Calculated properties

HfO2(001) (monoclinic, fluorinated, bridging F: 7.6 nm⁻²), N atom (bonded to 2 C and Si, and to Hf of the surface) of intact adsorbed SiMe3(NMe2), at a coverage of 0.95/nm² | HSE06 ΔSCF on r²SCAN+rVV10 geometries (remark: its lab check passed, but had no case like this; one of several forms of this termination; the surface is metastable, as it has a lower form) | N 1s binding energy (referenced to the vacuum level of the adsorbate-free surface, calibrated to one measured line) 404.75 eV